Calculated properties

At the r2SCAN level, indium on the gallium site (site 1 of 3) in FeGa (R-3m, #166) (1 in every 13 substituted) shows a density of states within about 0.4 eV of the Fermi level of 0.465 states/eV per atom, a spin polarisation near the Fermi level of -61.68 %, a net spin moment of the cell of 30.76 μB and a largest spin moment on one atom of 2.701 μB.
According to r2SCAN, La4CSe3 (P2/c, #13) has a density of states within about 0.4 eV of the Fermi level of 0.386 states/eV per atom.
At the r2SCAN level, In2Al2N3P (Pm, #6) shows a density of states within about 0.4 eV of the Fermi level of 0.042 states/eV per atom.
At the vdW-DF3-opt2 level, Sr5Ag2In (Fmmm, #69) shows a density of states within about 0.4 eV of the Fermi level of 0.818 states/eV per atom.
At the r2SCAN level, a neutral copper-on-arsenic antisite defect (site 1 of 3) in Ca2Pt3CuAs4 (P-4m2, #115) (supercell of 30 atoms) shows a density of states within about 0.4 eV of the Fermi level of 0.383 states/eV per atom.
According to OFR2, Mg3In (P63/mmc, #194) has a density of states within about 0.4 eV of the Fermi level of 0.433 states/eV per atom.
At the vdW-DF-C09 level, manganese on the aluminum site in fluorite-type platinum dialuminide (Fm-3m, #225) (1 in every 16 substituted) shows a density of states within about 0.4 eV of the Fermi level of 0.423 states/eV per atom, a spin polarisation near the Fermi level of -7.66 %, a net spin moment of the cell of 3.893 μB and a largest spin moment on one atom of 3.852 μB.
According to SCAN, a neutral H interstitial in BaPtAl6 (P4/mmm) (32-atom cell) has a density of states within about 0.4 eV of the Fermi level of 0.284 states/eV per atom.